Simulation summary

ordered Hg₀.₂Zn₀.₈Se₀.₆Te₀.₄ (R3m, rhombohedral) by r²SCAN (remark: without LO-TO splitting) → highest optical phonon frequency at Γ 230 cm-1
ZnCsP (P6₃/mmc, hexagonal) by PET-OMat-S+D3(BJ) (machine-learned potential) → E_f -0.39 eV per atom